Calculated properties

r2SCAN run on beta-Si3N4, technetium-for-silicon substitution, total magnetic moment 2 μB for q = -3 and 3 μB for q = -4, metastable configuration at q = -3 (remark: one charge is never the lowest (negative U); an unsure charge correction) finished: mass-weighted displacement ΔQ between the charge states (-3/-4) = 4.37 amu^½ Å, largest displacement of an atom between the charge states (-3/-4) = 0.69 Å
DD-r²SCAN run on m-HfO2, oxygen vacancy adjacent to a sulfur-for-oxygen substitution, O sites with 3 Hf ligands, mean bond length 2.08 Å, and 3 Hf ligands, mean bond length 2.08 Å, net spin moment 1 μB when the charge is +1 and 0 μB when it is 0, metastable geometry at charge 0 finished: mass-weighted displacement ΔQ between the charge states (+1/0) = 3.38 amu^½ Å, largest displacement of an atom between the charge states (+1/0) = 0.16 Å
r2SCAN run on 4H-SiC, hydrogen at an interstitial site adjacent to an arsenic-for-silicon substitution, k-type Si site, M = 1 μB (q = +1), M = 0 μB (q = 0), metastable structure at q = +1 (remark: one charge is never the lowest (negative U)) finished: mass-weighted displacement ΔQ between the charge states (+1/0) = 0.96 amu^½ Å, largest displacement of an atom between the charge states (+1/0) = 0.16 Å
HSE06 run on quartz (SiO2) (P3_221), hydrogen at an interstitial site adjacent to a phosphorus-for-silicon substitution, total magnetic moment 1 μB for q = +1 and 0 μB for q = 0, metastable configuration at q = +1 (remark: one charge is never the lowest (negative U)) finished: mass-weighted displacement ΔQ between the charge states (+1/0) = 4.33 amu^½ Å, largest displacement of an atom between the charge states (+1/0) = 0.79 Å